* trigonal NaZrMnH6 (P3m1): DD-r2SCANH with spin-orbit coupling excess of the least direct gap over the band gap by DD-r2SCANH 0.12 eV
* orthorhombic Na2CdSiO4 (Pmn21): DD-r2SCANH with spin-orbit coupling excess of the least direct gap over the band gap by DD-r2SCANH 0.00 eV
* trigonal CaMg2Sb2 (P-3m1): DD-r2SCANH with spin-orbit coupling excess of the least direct gap over the band gap by DD-r2SCANH 0.84 eV
* HgMoO4 (Pmn21): DD-r2SCANH with spin-orbit coupling excess of the least direct gap over the band gap by DD-r2SCANH 0.56 eV
* tetragonal Rb2KPtH3 (P4/mmm): DD-r2SCANH with spin-orbit coupling excess of the least direct gap over the band gap by DD-r2SCANH 0.04 eV
* cubic rubidium telluride: DD-r2SCANH with spin-orbit coupling excess of the least direct gap over the band gap by DD-r2SCANH 0.21 eV
* orthorhombic Sr2ZnP2 (Pmmn): DD-r2SCANH with spin-orbit coupling excess of the least direct gap over the band gap by DD-r2SCANH 0.00 eV
* tetragonal potassium tetrafluoroargentate(III) (KAgF4) (I4/mcm): DD-r2SCANH with spin-orbit coupling excess of the least direct gap over the band gap by DD-r2SCANH 0.16 eV
* RbAcO2 (R-3m): DD-r2SCANH with spin-orbit coupling excess of the least direct gap over the band gap by DD-r2SCANH 0.35 eV
* orthorhombic RbCN (Pmmn): DD-r2SCANH with spin-orbit coupling excess of the least direct gap over the band gap by DD-r2SCANH 0.27 eV
* SnS (Pnma): DD-r2SCANH with spin-orbit coupling excess of the least direct gap over the band gap by DD-r2SCANH 0.30 eV
* Cd2Ge3O8 (C2/m): DD-r2SCANH with spin-orbit coupling excess of the least direct gap over the band gap by DD-r2SCANH 0.09 eV
* trigonal Li3LaAs2 (P-3m1): DD-r2SCANH with spin-orbit coupling excess of the least direct gap over the band gap by DD-r2SCANH 0.45 eV
* GaAlCl4 (P4/n): DD-r2SCANH with spin-orbit coupling excess of the least direct gap over the band gap by DD-r2SCANH 0.15 eV
* NaBaAlH6 (F-43m): DD-r2SCANH with spin-orbit coupling excess of the least direct gap over the band gap by DD-r2SCANH 0.16 eV
* monoclinic Ba2BiSbO6 (C2/m): DD-r2SCANH with spin-orbit coupling excess of the least direct gap over the band gap by DD-r2SCANH 1.15 eV